First-principles data

Task: estimate the HSEsol result for rhombohedral H4TeY2 in R-3m, No. 166.
Answer: elastic Debye temperature θ_D 463.2 K

Q: What does PBEsol give for GaGe2Sb in I-42d?
A: The elastic Debye temperature θ_D is 281.0 K.

Task: estimate the PBEsol result for orthorhombic PdTiZn2 in Pmmn, No. 59.
Answer: elastic Debye temperature θ_D 355.0 K

Task: estimate the PBEsol result for trigonal Ag2CaTe2 in P-3m1, No. 164.
Answer: elastic Debye temperature θ_D 167.3 K

Q: What does PBEsol give for monoclinic GeIn2SnTe4 in P2/m, No. 10?
A: The elastic Debye temperature θ_D is 167.8 K.

Task: estimate the PBEsol result for rhombohedral BaLa2O6Ti in R3, No. 146.
Answer: elastic Debye temperature θ_D 318.0 K

Q: What does PBEsol give for tetragonal AcBLi2Se4 in I-42m, No. 121?
A: The elastic Debye temperature θ_D is 274.1 K.

Task: estimate the PBEsol result for orthorhombic FeSSe in Pmn2_1, No. 31.
Answer: elastic Debye temperature θ_D 579.0 K and hole effective mass m_h* harmonically averaged over directions 0.736 m₀

Q: What does HSE06 give for tetragonal AgAlMg2Se4 in I-42m, No. 121?
A: The elastic Debye temperature θ_D is 241.5 K.

Q: What does r2SCAN give for tetragonal Be2SeTe in I-42d, No. 122?
A: The elastic Debye temperature θ_D is 391.4 K.

Task: estimate the PBEsol result for tetragonal InN3ScY in I4mm, No. 107.
Answer: elastic Debye temperature θ_D 589.5 K

Task: estimate the PBEsol result for Cd2HgZnS4 in P-4m2.
Answer: elastic Debye temperature θ_D 222.7 K

Q: What does PBEsol give for monoclinic NbSc2Se8Ta in C2, No. 5?
A: The elastic Debye temperature θ_D is 264.0 K.

Task: estimate the PBEsol result for trigonal GeSi9Sn2 in P3m1, No. 156.
Answer: elastic Debye temperature θ_D 413.5 K

Task: estimate the PBEsol result for rhombohedral Cd4SeTe4Zn in R3m, No. 160.
Answer: elastic Debye temperature θ_D 173.4 K

Task: estimate the PBEsol result for orthorhombic PtTa in Pmma, No. 51.
Answer: elastic Debye temperature θ_D 326.8 K

Task: estimate the PBEsol result for rhombohedral Ba2PtSe in R-3m, No. 166.
Answer: elastic Debye temperature θ_D 179.8 K

Q: What does Stillinger-Weber (force field) give for orthorhombic Cd4SSeTe2 in Amm2, No. 38?
A: The elastic Debye temperature θ_D is 226.1 K.

Q: What does HSE06 give for orthorhombic CdNY3 in Pmmm, No. 47?
A: The elastic Debye temperature θ_D is 298.2 K.

Q: What does PET-OMAD-S (machine-learned potential) give for tetragonal As4B4GaSb in I-4, No. 82?
A: The elastic Debye temperature θ_D is 497.6 K.

Q: What does PBEsol give for LaTeF in P63/mmc?
A: The elastic Debye temperature θ_D is 285.5 K.

Task: estimate the r2SCAN result for monoclinic GeLi2S3 in Cc, No. 9.
Answer: elastic Debye temperature θ_D 321.4 K

Q: What does PBEsol give for rhombohedral In5N4P in R3m, No. 160?
A: The elastic Debye temperature θ_D is 321.2 K.

Q: What does r2SCAN give for rhombohedral SeSnY2 in R-3m, No. 166?
A: The elastic Debye temperature θ_D is 268.2 K.

Q: What does PBEsol give for orthorhombic BaCdF6Sr in Imm2, No. 44?
A: The elastic Debye temperature θ_D is 223.7 K.

Task: estimate the PBEsol result for rhombohedral FH4Na5 in R-3m, No. 166.
Answer: elastic Debye temperature θ_D 496.4 K

Q: What does PBEsol give for monoclinic KLu2O6Ta in C2/m, No. 12?
A: The elastic Debye temperature θ_D is 285.5 K.

Task: estimate the PBEsol result for cubic CuNiTe in F-43m, No. 216.
Answer: elastic Debye temperature θ_D 217.2 K

Task: estimate the PBEsol result for MgYGaO4 in Imma.
Answer: elastic Debye temperature θ_D 564.5 K

Task: estimate the MACE-MPA-0 (machine-learned potential) result for orthorhombic STeZr2 in Pmc2_1, No. 26.
Answer: elastic Debye temperature θ_D 308.7 K

Task: estimate the r2SCAN result for rhombohedral AlGaSe3 in R32, No. 155.
Answer: elastic Debye temperature θ_D 303.1 K

Q: What does r2SCAN give for orthorhombic O3SnSr in Cmcm, No. 63?
A: The elastic Debye temperature θ_D is 495.5 K.